crystal; symmetry; system; theory; computed band-gap energy [eV]; observed
rock-salt magnesium selenide; Fm-3m, No. 225; under uniaxial strain of +2.4% in the [001] direction; DD-r²SCANH; 3.22; unstrained MgSe (zinc blende, F-43m): band gap 4.05 eV (300 K)
Al2In; Pmmn; -; HSE06; 0.00; -
rhombohedral Mg5SSeTe3; R3m, No. 160; uniaxial [0001] strain of +1.6%, laterally clamped; HSE06; 2.42; -
orthorhombic Ru-Cu compound Ru3Cu; Pmmm, No. 47; -; HSE06; 0.00; -